Calculated properties

crystal & space group & system & theory & remark & result & measured \\
\hline
PoHgSe₂ & C2/m & 2D slab, 1 layer & HSEsol & - & ionisation energy 5.9 eV & - \\
CrNi₃S₄ & P4̄3m & - & DFT (r2SCAN) & - & magnetic moment per atom 0.2 μ_B/atom & - \\
Ni₃Ge(100) surface & I4/mmm & 3.6 Å film & DFT (r2SCAN) & - & surface energy 2.0 J/m2 & - \\
ZnBi₂O₄ & C2/m & - & DFT (PBEsol) & - & mean atomic volume 15 Å³/atom & - \\
ordered Al₀.₅In₀.₂₅Ga₀.₂₅Se₀.₅S₀.₅ & Cm & - & SCAN+rVV10 & - & mean atomic volume 24 Å³/atom & - \\
ordered Hf₀.₂₅Ti₀.₇₅MoC₂ & P2/m & neutral C vacancy (V_{C}) (site 1 of 3), 32-atom cell & DFT (r2SCAN) & - & average outward displacement of the defect's nearest neighbors 0.104 Å; maximum displacement of a host atom from its unrelaxed position 0.150 Å & - \\
Pb₆Se₅Te(010) surface & C2/m & 13.1 Å film & HISS & - & ionisation energy 5.1 eV & - \\
Hf2MoPtSi2 & Pmn21 & - & DFT (PBEsol) & - & mean atomic volume 16 Å³/atom & - \\
cubic uranium nitride & - & - & hybrid DFT (HSE06) & - & mean density of states in a window of roughly ±0.4 eV centred on EF 0.728 states/eV per atom; degree of spin polarisation around EF 42.86 %; largest on-site spin moment 1.431 μ_B & ordered moment = 0.75 μB (NaCl type, for U, 0 K, neutron diffraction) \\
Ba4Ag4ZnCoO4Se4 & Cmmm & - & hybrid DFT (HSE06) & doubtful: it includes the strain energy of another functional's geometry & enthalpy of formation -1.5 eV per atom & - \\
Ru₂AgCu₃(010) surface & Amm2 & 3.8 Å film & DFT (r2SCAN) & - & mean density of states in a window of roughly ±0.2 eV centred on EF 1.432 states/eV per atom & - \\
ordered In₀.₅Ga₀.₃₇₅Al₀.₁₂₅Se & P4̄2m & neutral Ga vacancy (V_{Ga}) (site 3 of 3), 32-atom cell & DFT (r2SCAN) & - & mean density of states in a window of roughly ±0.4 eV centred on EF 0.383 states/eV per atom & - \\
Cu₂GeS₂Se(010) surface & Imm2 & 5.6 Å film & GAM & - & ionisation energy 4.9 eV & - \\
Li₂CaMgCl₆ & R3 & Cu substitutional on Ca (Cu_{Ca}), 1 in 4 & DFT (LDA) & doubtful: it includes the strain energy of another functional's geometry & ΔE_sub 6.8 eV & - \\
Ge₃Si₆C & Imm2 & neutral Ge vacancy (V_{Ge}) (site 3 of 3), 50-atom cell & r²SCAN+SOC & doubtful: the average over energy may be far from the value at the Fermi level itself, and can even change the other way & mean density of states in a window of roughly ±0.4 eV centred on EF 0.049 states/eV per atom & - \\
RhPd₅(110) surface & P4/mmm & 5.8 Å film & r²SCAN+D3(BJ)-ATM & - & surface energy 2.1 J/m2 & - \\